At the scalar-relativistic LDA level, a pair of neutral B and In atoms in vacuum (lowest electronic state found, relative to the separate atoms) (remark: not checked against measurements) shows an interatomic potential at 0.4 Å of 966.0 eV, an interatomic potential at 0.45 Å of 713.1 eV, an interatomic potential at 0.5 Å of 538.6 eV, an interatomic potential at 0.6 Å of 310.3 eV, an interatomic potential at 0.7 Å of 180.4 eV and an interatomic potential at 0.8 Å of 108.0 eV.